Simulation summary

Ag12Sn3Sb (space group No. 42); GGA-PBEsol; formation enthalpy: -0.04 eV/atom
SrNiSi (space group No. 198); r²SCAN; formation enthalpy: -0.55 eV/atom
PbCdSn2Te4 (space group No. 47); GGA-PBEsol; formation enthalpy: -0.30 eV/atom
BaCuZn2 (space group No. 166); PET-OMAD-S (machine-learned potential); formation enthalpy: -0.13 eV/atom
TiSTe (space group No. 10); r²SCAN+D3(BJ); formation enthalpy: -1.20 eV/atom
CaIrO3 (space group No. 63); r²SCAN; formation enthalpy: -1.90 eV/atom
Nb4Pd7Pt5 (space group No. 8); BEEF-vdW; formation enthalpy: -0.52 eV/atom
Y4InS3 (space group No. 139); LDA; formation enthalpy: -1.82 eV/atom
TiTaPtAl3 (space group Amm2); r²SCAN; formation enthalpy: -0.60 eV/atom
SrAg2InGa (space group No. 44); rMS-RPBEl (remark: doubtful: it includes the strain energy of another functional's geometry); formation enthalpy: -0.33 eV/atom
Cu4Cd2Si2Te3S5 (space group No. 6); r²SCAN; formation enthalpy: -0.44 eV/atom
Ti2NSb (space group P63/mmc); BEEF-vdW (remark: doubtful: it includes the strain energy of another functional's geometry); formation enthalpy: -0.99 eV/atom
BaSrZrMnO6 (space group No. 216); HSE (remark: not the ground state); formation enthalpy: -2.84 eV/atom
TiPt2 (space group No. 71); HSE (remark: doubtful: it includes the strain energy of another functional's geometry); formation enthalpy: -1.03 eV/atom
Sr3In4Ga2 (space group No. 12); SG4 (remark: doubtful: it includes the strain energy of another functional's geometry); formation enthalpy: -0.43 eV/atom
Ca2Sc3InO8 (space group No. 8); r²SCAN+rVV10 (remark: doubtful: it includes the strain energy of another functional's geometry); formation enthalpy: -3.38 eV/atom
La2YP2 (space group P4/mbm); PET-OMAD-S (machine-learned potential); formation enthalpy: -1.26 eV/atom
MoPt3 (space group P63/mmc); revTPSS (remark: doubtful: it includes the strain energy of another functional's geometry); formation enthalpy: -0.24 eV/atom
Ti5PdSb2 (space group I4/mcm); r²SCAN; formation enthalpy: -0.54 eV/atom
TiV (space group No. 129); HSE (remark: doubtful: it includes the strain energy of another functional's geometry); formation enthalpy: 0.06 eV/atom
NaGaSi (space group No. 194); HSE (remark: doubtful: it includes the strain energy of another functional's geometry); formation enthalpy: -0.08 eV/atom
Na2Nb2Se3S (space group P3m1); HSE (remark: doubtful: it includes the strain energy of another functional's geometry); formation enthalpy: -1.22 eV/atom
Ta2WGe6 (space group No. 21); r²SCAN+SOC (remark: doubtful: it includes the strain energy of another functional's geometry); formation enthalpy: -0.05 eV/atom
La2IrPd (space group No. 123); HSE (remark: doubtful: it includes the strain energy of another functional's geometry); formation enthalpy: -0.80 eV/atom
Nb4BC7 (space group P-6m2); MS-B86bl; formation enthalpy: 0.52 eV/atom
VP4 (space group No. 15); PET-MAD-S 1.6 (machine-learned potential); formation enthalpy: -0.41 eV/atom
Lu2NbVO8 (space group No. 119); GGA-PBEsol; formation enthalpy: -3.09 eV/atom
orthorhombic RuB2; r²SCAN+rVV10 (remark: doubtful: it includes the strain energy of another functional's geometry); formation enthalpy: -0.31 eV/atom
Zr2Ir2NiCuAl2 (space group No. 115); LDA (remark: doubtful: it includes the strain energy of another functional's geometry); formation enthalpy: -0.68 eV/atom
Y8Co3IrPd2 (space group Pm); PET-OMat-S (machine-learned potential); formation enthalpy: -0.44 eV/atom
MnFeAlB2 (space group C2/m); SevenNet-l3i5 (machine-learned potential); formation enthalpy: -0.47 eV/atom
kotulskite (PdTe); GGA-PBEsol; formation enthalpy: -0.38 eV/atom; vs experiment: formation enthalpy -39 kJ/mol (298 K)